DFT results

Sr2MnCrO6 [Fm-3m] by r2SCAN+U -> field gradient's asymmetry (Cr) 0.00, quadrupole coupling size (Cr) 25.4 MHz, highest NQR line (Cr) 12.7 MHz, field gradient Vzz (O) 9.52 ×10²¹ V/m², field gradient's asymmetry (O) 0.25, quadrupole coupling size (O) 5.89 MHz
Sc2Pt3Si2 [Pbam] by r2SCAN -> field gradient's asymmetry (Si) 0.45
Rh2Ir [Immm] by r2SCAN -> field gradient's asymmetry (Rh) 0.12, field gradient Vzz (Ir) -3.27 ×10²¹ V/m², field gradient's asymmetry (Ir) 0.21, quadrupole coupling size (Ir) 64.6 MHz, highest NQR line (Ir) 32.5 MHz
PdPt3Zn [P21/m] by r2SCAN -> field gradient's asymmetry (Pd) 0.24
MoRh2Pt4 [C2/m] by r2SCAN -> field gradient's asymmetry (Mo) 0.58
La3Mg3Pt2In [P-62m] by r2SCAN -> field gradient's asymmetry (La) 0.17, field gradient's asymmetry (Mg) 0.25
Y4GaAl [C2/c] by r2SCAN -> field gradient's asymmetry (Ga) 0.10, field gradient Vzz (Al) 2.78 ×10²¹ V/m², field gradient's asymmetry (Al) 0.58
ZrTe5 [Cmcm] by r2SCAN+rVV10 -> field gradient's asymmetry (Zr) 0.13
WNi2Ir [Pmmn] by r2SCAN -> field gradient's asymmetry (W) 0.21
CoPt3 [C2/m] by r2SCAN -> field gradient's asymmetry (Co) 0.23
HfIr6Zn5 [Cmmm] by r2SCAN -> field gradient's asymmetry (Hf) 0.13
TaMnCoIr [Pmmm] by r2SCAN -> field gradient's asymmetry (Ta) 0.17